{"formula": "In1 Pd1 (001) surface", "sg": "P213", "case": "7.8 Å thick film", "xc": "r2SCAN+D3(BJ)-ATM", "remark": "doubtful", "density of states N(E) averaged over approximately E_F ± 0.2 eV [states/eV per atom]": 0.295}
{"formula": "Fe1 Ni1 Pt2", "sg": "P4mm", "case": "Zn-on-Fe substitution (ZnFe), 1-in-8 replacement", "xc": "r²SCAN", "remark": "doubtful: the cells may differ in a second way, such as a distortion that only some of them made, so their differences needn't come from the stated change", "cell length a [angstrom]": 2.752, "c-axis length [angstrom]": 7.119, "average distance from the dopant site to its 12 nearest neighbors [angstrom]": 2.631}
{"formula": "Mg9In4", "sg": "I4/m", "case": "Au substituting for Mg (site 3 of 3), 1 in 27", "xc": "r²SCAN", "cell length a [angstrom]": 11.34, "c-axis length [angstrom]": 4.496, "average distance from the dopant site to its 12 nearest neighbors [angstrom]": 3.090, "volume change per atom [%]": -1.223}
{"formula": "Cs1 Na1 Sb1 (100) surface", "sg": "I4/mmm", "case": "8.2 Å thick film", "xc": "PET-MAD-S 1.6 (machine-learned potential)", "surface energy γ [J/m²]": 0.40}
{"formula": "Cu1 Rh3 Ti2", "sg": "P-3m1", "xc": "GGA-PBEsol", "density of states N(E) averaged over approximately E_F ± 0.4 eV [states/eV per atom]": 0.431, "Voigt–Reuss–Hill shear modulus [GPa]": 68.10, "Young's modulus (Voigt–Reuss–Hill average) [GPa]": 185.1, "stiffness matrix element C11 [GPa]": 337.4, "stiffness matrix element C12 [GPa]": 178.2, "stiffness matrix element C13 [GPa]": 146.8}
{"formula": "Ag1 Al1 Se2 Si1 Te2", "sg": "C2", "xc": "DFT-LDA", "remark": "doubtful: it includes the strain energy of another functional's geometry", "E_f [eV atom⁻¹]": -0.31}
{"formula": "Hg2 S3 Se3 Zn4", "sg": "P1", "case": "neutral Zn monovacancy (VZn) (site 1 of 4), 24-atom simulation cell", "xc": "r²SCAN", "remark": "doubtful: the moment doesn't fit the electron count, so bands are partly filled on this k-mesh", "net spin magnetic moment per cell [μ_B]": 1.089, "largest single-site spin moment (m_max) [μ_B]": 0.173}
{"formula": "iron indium selenide (FeIn2Se4)", "sg": "I-42m", "case": "(101) surface plane, 15.4 Å thick film", "xc": "r²SCAN", "remark": "doubtful: the gap is so narrow that the bands may be crossed or inverted", "theoretical band gap [eV]": 0.13}
{"formula": "Ge7Si5", "sg": "Pm", "xc": "HSE", "theoretical widest band gap in the vicinity of the Fermi level [eV]": 1.067, "theoretical E_gap (HOMO-LUMO) [eV]": 1.067}
{"formula": "Al4 As7 Ga4 P1", "sg": "R3", "case": "Ge-on-Al substitution (GeAl) (site 2 of 2), 1-in-8 replacement", "xc": "HSE", "remark": "doubtful: a hybrid seldom loses a moment, so this one has probably kept a false state from its start", "net spin magnetic moment per cell [μ_B]": 0.000, "largest single-site spin moment (m_max) [μ_B]": 0.000}
{"formula": "Ag2 Ge1 Hg1 Te4", "sg": "I-4", "case": "Tl-on-Hg substitution (TlHg), 1-in-4 replacement", "xc": "r²SCAN", "cell length a [angstrom]": 6.439, "c-axis length [angstrom]": 12.65, "average distance from the dopant site to its 4 nearest neighbors [angstrom]": 2.966, "volume change per atom [%]": 1.347}
{"formula": "wolframite InTaO4", "sg": "P2/c", "case": "P substituting for O (next to 1 In and 2 Ta), 6.25% P", "xc": "N12", "theoretical E_gap (HOMO-LUMO) [eV]": 0.475}
{"formula": "Ge1 N2 O1 Si1", "sg": "Cc", "case": "Ga-on-Si substitution (GaSi), doped with 16.7% gallium", "xc": "GGA-PBEsol", "net spin magnetic moment per cell [μ_B]": 1, "largest single-site spin moment (m_max) [μ_B]": 0.118}
{"formula": "Fe1 Mn2 Sn1", "sg": "F-43m", "xc": "HISS", "theoretical band gap [eV]": 0.00}
{"formula": "Ba2 Ge1 Sn1", "sg": "Amm2", "xc": "DFT-LDA", "theoretical band gap [eV]": 0.00}
{"formula": "Sr6Hg4SnGe3", "sg": "C2", "xc": "DFT-LDA", "remark": "doubtful: it includes the strain energy of another functional's geometry", "Sr3Hg2Sn2–Sr3Hg2Ge2 mixing energy (Immm endmembers as reference) [meV atom⁻¹]": 8.958}
{"formula": "Sc3PtGa2Al3", "sg": "P-62m", "case": "neutral Sc-on-Ga antisite, 27-atom cell", "xc": "r2SCAN+SOC", "remark": "doubtful: the average over energy may be far from the value at the Fermi level itself, and can even change the other way", "density of states N(E) averaged over approximately E_F ± 0.4 eV [states/eV per atom]": 0.443}
{"formula": "Co1 La1 Mn1 O7 Sr2", "sg": "I4mm", "case": "F-on-O substitution (FO) (next to 1 Co and 1 Mn), 1-in-28 replacement", "xc": "HSE", "remark": "doubtful: the run may have ended in a false, metastable or unconverged electronic or spin state", "density of states N(E) averaged over approximately E_F ± 0.4 eV [states/eV per atom]": 0.030, "spin polarization ratio near the Fermi energy [%]": 99.99, "net spin magnetic moment per cell [μ_B]": 13, "largest single-site spin moment (m_max) [μ_B]": 2.995}
{"formula": "Hf2 S8 Sn1 Ti1", "sg": "P2/m", "xc": "HSEsol", "theoretical band gap [eV]": 1.03}
{"formula": "La1 Rh2 Ti2", "sg": "I4/mmm", "case": "neutral Ti monovacancy (VTi), 25-atom supercell, referenced to the pure elements", "xc": "GGA-PBEsol", "ΔE_f [eV]": 2.49}
{"formula": "F2 Fe2 O1 Se2 Sr2", "sg": "I4/mmm", "xc": "PBEsol+DMFT", "theoretical band gap [eV]": 2.31}
{"formula": "Cd4 Te5 Zn1 (100) surface", "sg": "I-4", "case": "20.2 Å thick film", "xc": "r2SCAN+D4", "ionisation energy [eV]": 5.35}
{"formula": "C6 Cr23", "sg": "Fm-3m", "case": "Mg-on-Cr substitution (MgCr) (4-fold site), 1-in-23 replacement", "xc": "HSE", "remark": "doubtful: it includes the strain energy of another functional's geometry", "substitution energy E_sub [eV]": 0.46}
{"formula": "C4 Ta2 W1 Zr1 (11-20) surface", "sg": "R3m", "case": "4.7 Å thick film", "xc": "HSE", "WF [eV]": 4.00}
{"formula": "CoBiAsO5", "sg": "P-1", "case": "neutral Li interstitial, 32-atom cell", "xc": "r²SCAN", "net spin magnetic moment per cell [μ_B]": 11, "largest single-site spin moment (m_max) [μ_B]": 2.621}
{"formula": "Ag1 Al1 Co1 Ti1", "sg": "P4mm", "case": "neutral Co monovacancy (VCo), 32-atom supercell, referenced to the pure elements", "xc": "PET-OMat-S (machine-learned potential)", "ΔE_f [eV]": 1.49}
{"formula": "Sc2SbSe", "sg": "Pmmn", "case": "(001) surface, 13.8 Å film", "xc": "r²SCAN", "WF [eV]": 4.52}
{"formula": "Cu1 Li5 O4 (100) surface", "sg": "P-1", "case": "13.2 Å thick film", "xc": "HISS", "theoretical band gap [eV]": 3.40}
{"formula": "Pt2 Pu1 Si2 (100) surface", "sg": "P4/nmm", "case": "6.3 Å thick film", "xc": "DFT-LDA", "remark": "not the ground state; doubtful: it includes the strain energy of another functional's geometry", "surface energy γ [J/m²]": 1.69}
{"formula": "In3 S4", "sg": "I41/amd", "case": "vanadium-on-In substitution (6-fold site), 1-in-12 replacement", "xc": "HSE", "remark": "doubtful: the k-mesh, or the interpolation on it, may be too coarse", "net spin magnetic moment per cell [μ_B]": 1.873}
{"formula": "Ba1 Mg2 O7 Ti2", "sg": "Cmm2", "xc": "optPBE-vdW", "remark": "doubtful", "electron effective mass [m_e]": 1.27}
{"formula": "hexagonal perovskite Ba5Nb4O15", "case": "Au-on-Nb substitution (AuNb) (6-fold site), 1-in-4 replacement", "measured": "undoped Ba5Nb4O15 (layered perovskite, P-3m1): band gap = 3.85 eV", "xc": "DD-r2SCANH", "theoretical widest band gap in the vicinity of the Fermi level [eV]": 3.740, "theoretical E_gap (HOMO-LUMO) [eV]": 3.740}